Calculated properties

Calculations on Ga<sub>2</sub>PdRh<sub>3</sub> (#10) with HSE06 hybrid DFT yield a calculated E<sub>g</sub> of 0.00 eV.